With rev-vdW-DF2, we obtain for ordered W$_{0.75}$Mo$_{0.25}$S$_{0.5}$Se$_{1.5}$ in P3m1, no. 156 (uniaxial strain ∥ [1$\bar{1}$00]: -3%) a volume of 20 Å³/atom.
Calculations on rock-salt YSe in Fm-3m (-2.4% biaxial strain in the (001) plane) with MACE-MPA-0 (machine-learned potential) (remark: without LO-TO splitting) yield a highest zone-center phonon frequency of 201 cm-1.
Calculations on Sn3SSe5 in P3m1 (-1.5% uniaxial strain along [0001]) with PBE+D3(BJ) yield a hole mass (harmonic mean over directions) of 0.482 m_e, an energy relative to the unstrained cell of 0.643 meV/atom and a uniaxial stress, positive in tension of -0.439 GPa.
Calculations on zinc-blende BeO with PBE yield a density of 2.978 g/cm³, a mean distance to the nearest neighbour of 1.655 Å, a lattice constant a of 3.821 Å and a mean distance from the O site to its 4 nearest neighbours of 1.655 Å. Experimentally, BeO (α, P63mc) has a density of 3.008 g/cm³ (99.5% BeO ceramic).
Calculations on ScAl$_3$O$_6$ in R3, no. 146 with PBE0 yield a calculated smallest direct gap of 7.287 eV.
With HSE06@PBE, we obtain for alpha-GeTe in R3m (+3% biaxial strain in the (0001) plane, other dimensions held) a calculated smallest direct gap of 0.892 eV.
With PBE, we obtain for a nanosheet of ordered In$_{0.75}$Ga$_{0.25}$Se (+4.8% in-plane uniaxial strain perpendicular to the shortest lattice vector, other dimensions fixed) an energy relative to the unstrained cell of 11.68 meV/atom and a uniaxial stress, positive in tension of 2.323 N/m.
Calculations on ordered TaWGe$_{0.5}$Si$_{3.5}$ in Imm2, no. 44 with PET-OMat-S (machine-learned potential) yield a bulk modulus of 187 GPa.
Calculations on ordered SrZr$_{0.5}$Ti$_{0.5}$O$_3$ in I4/m, no. 87 with PBEsol yield a volume of 13 Å³/atom.
With PBE, we obtain for Ir2PdNiSi4 in Pm (+3% shear strain between [100] and [010]) a density of states within about 0.2 eV of the Fermi level of 0.262 states/eV per atom, an energy relative to the unstrained cell of 3.385 meV/atom and a shear stress of 2.529 GPa.
With LDA, we obtain for SnSi$_2$Ge$_3$ in P3m1, no. 156 (uniaxial strain ∥ [0001]: +0.5%) a lattice constant a of 4.014 Å, a lattice constant c of 9.912 Å, a density of 4.717 g/cm³, a mean distance to the nearest neighbour of 2.416 Å, a shortest distance from Ge to its first shell of neighbours of 2.370 Å and a longest distance from Ge to its first shell of neighbours of 2.623 Å.
With PBE, we obtain for Ti in P6/mmm, no. 191 (under an applied pressure of 2 GPa) (remark: doubtful: the average over energy may be far from the value at the Fermi level itself, and can even change the other way) a density of states within about 0.2 eV of the Fermi level of 0.966 states/eV per atom.
Calculations on a nanosheet of ordered Mg$_{0.5}$Cd$_{0.5}$Cl$_2$ with HSE06@PBE yield a calculated band gap of 5.5 eV.
With PET-OMat-S (machine-learned potential), we obtain for a nanosheet of ordered WSe$_{0.5}$S$_{1.5}$ a formation energy of -0.8 eV/atom.
With PET-OMat-S (machine-learned potential), we obtain for ReMoO$_6$ in P4mm, no. 99 (remark: without LO-TO splitting) a highest zone-center phonon frequency of 911 cm-1.
With PW91, we obtain for Fe2CoAl in P4/mmm (+4.5% shear strain between [110] and [001]) a net magnetic moment of 1.4 μB/atom.
Calculations on TiVCl$_6$ in P$\bar{3}$1m, no. 162 (uniaxial strain ∥ [0001]: -0.8%) with vdW-DF-cx yield a density of states within about 0.2 eV of the Fermi level of 0.680 states/eV per atom, a spin polarisation near the Fermi level of 75.15 % and a largest spin moment on one atom of 1.797 μB.
With PBEsol, we obtain for La$_4$Mn$_3$NiSi$_4$ in Pmm2, no. 25 a volume of 19 Å³/atom.
Calculations on ScAlAs$_2$ in P4/mmm, no. 123 with r2SCAN+rVV10 yield a volume of 20 Å³/atom.
Calculations on paraelectric LiNbO$_3$ with HSEsol yield a calculated band gap of 3.8 eV. As measured, LiNbO3 (R3c) has an optical gap of 3.7 eV (298 K).
Calculations on GeSi$_5$ in P3m1, no. 156 with LDA yield a formation energy of 0.0 eV/atom.
With LDA, we obtain for PdPt in R-3m a volume of 14 Å³/atom.
Calculations on Ca2ZrFeO6 in Fm-3m with r²SCAN yield a net magnetic moment of 0.2 μB/atom.
Calculations on CoCu in P3m1, no. 156 (biaxially strained by -0.75% in the (0001) plane) with MEAM (force field) yield a volume of 11 Å³/atom.